We ran DFT-PBEsol on Ni2Zn2Ge (P-3m1) and found that its elastic stiffness constant C44 is 55.29 GPa, its polycrystalline Poisson's ratio ν (Hill average) is 0.315, its polycrystalline P-wave velocity is 5.246 km/s, its speed of sound (shear waves, polycrystal) is 2.725 km/s and its Debye characteristic temperature from elastic data is 383.1 K. We ran DFT (LDA) on AuSCl (P-1) and found that its formation energy per atom is -0.26 eV atom⁻¹.